Simulation summary

At the HSE06 hybrid DFT level, Hf$_6$Zn$_4$InPb [I4/mmm] (+3% biaxial strain parallel to (001)) shows a volume per atom of 20.0 Å3/atom.
According to r2SCAN meta-GGA, Pt$_5$TiGe$_3$ [Amm2] has a density of electronic states g(E) within roughly 0.2 eV on either side of the Fermi level of 0.411 states/eV per atom.